{"formula": "an isolated pair of neutral Kr and Mo atoms", "case": "lowest electronic state found, head-on collision, by centre-of-mass energy", "xc": "scalar-relativistic r2SCAN", "remark": "not checked against measurements", "distance of closest approach (at 1 eV) [Å]": 2.438, "distance of closest approach (at 3 eV) [Å]": 2.123, "distance of closest approach (at 10 eV) [Å]": 1.766, "distance of closest approach (at 30 eV) [Å]": 1.472, "distance of closest approach (at 100 eV) [Å]": 1.163, "distance of closest approach (at 300 eV) [Å]": 0.900}
{"formula": "bare tungsten(110)", "case": "reaction Mo(CO)6 → Mo(CO)5* + CO* at a full inhibitor layer of 2,2,6,6-tetramethyl-3,5-heptanedione (enol) (bound by Hthd → C11H19O2* + ½ H2; 1.3 per nm²), 1.48 nm² supercell, gas pressure 10 Pa", "xc": "transition-state theory on optB88-vdW//r2SCAN+rVV10", "remark": "not checked against measurements; from a constrained structure, not a true saddle; the rate leaves out the wait in a deeper state, so may be far too fast; the top may be a constrained point on the way into the layer; with estimated vibrations", "log10 of the reverse rate constant in s⁻¹ (250 °C)": -21.6, "log10 of the reaction probability per collision (250 °C)": -13.2}
{"formula": "ZrO2 (Pca2₁) doped with Si at 6.25% of the cation sublattice", "case": "stress-free, one Zr30Si2O64 SQS, most favourable unconstrained ferroelectric reversal path identified in a cell of 32 f.u.", "xc": "HSE06 on r2SCAN+rVV10 geometries", "calculated band gap (at the transition state) [eV]": 5.60}
{"formula": "F-terminated amorphous SiO2 (4.1 F nm⁻²)", "case": "C atom (in C4H8O; bonded to 2 H and 2 C; one of 2 alike) of reacted butanal (inserted into a surface Si-O bond), at a coverage of 0.69/nm²", "xc": "PBEsol ΔSCF on r2SCAN+rVV10 geometries", "remark": "its lab check passed, but had no case like this; one small patch, and a learned potential made the glass; the surface is metastable, as it has a lower form; other products may be lower", "core-level C 1s binding energy (from the vacuum level of the adsorbate-free surface, calibrated to one measured line) [eV]": 290.36}
{"formula": "amorphous Ga-Zn-O with Ga:Zn = 1:1", "case": "O atom (bonded to 2 Ga and 1 Zn; 3.82 Å from the defect) at interstitial H (charge -1; as a hydroxyl; nearest metals Zn at 2.3 Å, Ga at 2.3 Å, Ga at 2.5 Å, Ga at 3.2 Å and Zn at 3.3 Å)", "xc": "r2SCAN", "remark": "not checked against measurements; a learned potential made the glass; it may ionize in a larger cell; metals trap two of the electrons, and in HSE06 such forms are almost never as stable as charge +1; includes a lasting rearrangement of the glass; without the cell's charged background, about 0.2 eV higher per unit of positive charge; with the core hole its sign may differ", "initial-state O 1s binding-energy shift (relative to its element's mean in the defect-free film) [eV]": -0.29, "initial-state O 1s binding-energy shift (relative to the same atom without the defect) [eV]": -0.37}
{"formula": "Al2O3 film on a cation-terminated (001) In0.5Ga0.5As substrate", "case": "As atom (bonded to 2 Ga at 2.44 to 2.48 Å and 2 In at 2.60 to 2.64 Å; 2.1 Å into the In0.5Ga0.5As from the interface) in a stack", "xc": "PBEsol ΔSCF on HSE06 geometries", "remark": "atoms' shifts narrowly missed their lab check; one small model of the interface; the alloy is an ordered stand-in", "core-level As 3d binding-energy shift (relative to the mean line inside the In0.5Ga0.5As) [eV]": -0.27, "initial-state part of the As 3d shift (relative to the mean line inside the In0.5Ga0.5As) [eV]": -0.31, "final-state (screening) part of the As 3d shift (relative to the mean line inside the In0.5Ga0.5As) [eV]": 0.04}
{"formula": "wurtzite CdS", "case": "Co_Cd center", "xc": "DD-RSH-CAM", "remark": "this method missed its lab check", "only stable charge [e]": 0.00}
{"formula": "CHNH adsorbed on the (110) facet of Mo3Si with Si as the terminating layer", "xc": "rev-vdW-DF2", "shortest bond from adsorbate C to surface Si [Å]": 2.05, "shortest bond from adsorbate C to surface Mo [Å]": 2.13, "shortest bond from adsorbate N to surface Si [Å]": 1.91, "shortest bond from adsorbate N to surface Mo [Å]": 2.19, "C-H bond length within the adsorbate [Å]": 1.10, "C-N bond length within the adsorbate [Å]": 1.46}